DFT results

## reaction Ti(cyclo[CCHCHCHCH])* → Ti* + cyclo[CCHCHCHCH]* on Si/Ti-terminated C54-TiSi2(131) (axes a < b < c)
rev-vdW-DF2 results
remark: DFT didn't follow the whole path
r(Ti···C) of the scissile bond in the transition structure: 3.77 Å
transition-state imaginary-mode wavenumber with immobile slab atoms, sign dropped: 23 cm-1
Q_ads^TS (Bader, net): -0.50 e
ZPE correction to Ea,fwd: -0.05 eV

## the reaction Ti(CH3)Cl3* + H* → TiCl3* + CH4* on Al-terminated γ-TiAl(110) precovered with 8.8 H per nm², 1.37 nm² cell
rev-vdW-DF2 results
r(Ti···C) of the scissile bond in the transition structure: 2.27 Å
TS C···H distance (bond formation): 1.48 Å
transition-state imaginary-mode wavenumber with immobile slab atoms, sign dropped: 928 cm-1
Q_ads^TS (Bader, net): -1.56 e
ZPE correction to Ea,fwd: -0.02 eV